First-principles data

Q: What does transition-state theory on HSE06-D3(BJ)//r2SCAN+rVV10 give for (1-ethyl-1,4-cyclohexadiene)(ethylbenzene)ruthenium adsorbed on a full inhibitor layer of butylphosphonic acid (bound by BuPO3H2 + OH* → PC4H10O3* + H2O; 3.4 per nm²) on amorphous SiO2 surface bearing 4.1 OH groups per nm² (1.45 nm² cell) (remark: not checked against measurements; one patch of a glass that a learned potential made; the slab has a lower form; with estimated vibrations)?
A: The Arrhenius desorption activation energy of the intact molecule at 250 °C is 0.75 eV, the log10 of the molecular desorption rate constant in s⁻¹ at 150 °C is 10.2, the log10 of the molecular desorption rate constant in s⁻¹ at 250 °C is 11.9 and the log10 of the molecular desorption rate constant in s⁻¹ at 350 °C is 13.0.